[HSE06 hybrid DFT] GaN (gallium mononitride), gallium–nitrogen divacancy, charge -1, spin 1/2, about C1 symmetry, nucleus: Ga with 4 N at 1.93 to 1.95 Å, 1.93 Å from the atom with the most spin: ⁶⁹Ga nuclear quadrupole coupling eQV_zz/h = -9.94 MHz, EFG asymmetry parameter η = 0.81, spin-up minus spin-down electron count in the atom's Voronoi cell = -0.002 electrons, integrated s spin density inside the atomic PAW sphere = -0.005 electrons, atomic p spin population ρp (PAW sphere) = -0.011 electrons, d-projected spin magnetization within the atom's PAW sphere = 0.010 electrons
[HSE06 hybrid DFT] beta-gallium sesquioxide in C2/m, gallium vacancy, charge +2, spin 3/2, on the Ga site with 4 O at a mean 1.84 Å, about C1 symmetry, nucleus: Ga with 6 O at 1.92 to 2.09 Å, 2.0 Å from the atom with the most spin (remark: a lower, rearranged state exists; the state is in doubt; the ground state is unsure): ⁶⁹Ga nuclear quadrupole coupling eQV_zz/h = 12.2 MHz, EFG asymmetry parameter η = 0.16, spin-up minus spin-down electron count in the atom's Voronoi cell = -0.007 electrons, integrated s spin density inside the atomic PAW sphere = -0.005 electrons, atomic p spin population ρp (PAW sphere) = -0.008 electrons